Calculated properties

| formula | space group | functional | result |
|---|---|---|---|
| Na6MgO4 | P63mc, #186 | r²SCAN | occupation n_2p per O atom 5.4; barycentre of the filled part of the O 2p band referenced to the valence band edge Ev -0.71 eV |
| Sr2PtGa3 | Pmm2, #25 | r²SCAN | Drude plasma energy ħΩ_p 4.27 eV; r.m.s. Fermi speed 5.77 ×10⁵ m/s; resistivity–mean free path product (ρλ) 17.0 ×10⁻¹⁶ Ω m²; lowest Drude plasma frequency 3.75 eV; largest intraband plasma frequency 4.69 eV; ρλ product along the best axis 16.8 ×10⁻¹⁶ Ω m² |
| InAl2CrSe6 | C2/c | r2SCAN shifted to the HSE06 gap | refractive index at 589 nm at 25° to the c axis 3.20; n (E ∥ b, λ = 589 nm) 3.27; refractive index n at 14° from [100] (λ = 589 nm) 3.32 |
| CuSeS | P213, #198 | r²SCAN | Im ε_inter at ħω = 3 eV 8.7; Im ε_inter at ħω = 5 eV 5.8 |
| NaGaPo2 | I4/mcm, #140 | r2SCAN+rVV10 | Bader partial charge averaged over Na sites 0.85 e; Bader partial charge averaged over Ga sites 0.51 e; Bader partial charge averaged over Po sites -0.68 e |
| NaPt3O6 | Cmmm | r²SCAN | net magnetic moment μ 0.06 Bohr magnetons per atom |
| Mn4FeAl5 | P4/mmm | r²SCAN | mean atomic volume 13.7 Å³ per atom |
| Ba5Nd8Mn4O21 | I4/m, #87 | r2SCAN+U | highest spin magnetic moment μ_spin in any atom-centred sphere with 4f moments left out 3.99 Bohr magnetons; E(best non-AM order) − E(best AM order) -0.6 meV per magnetic atom |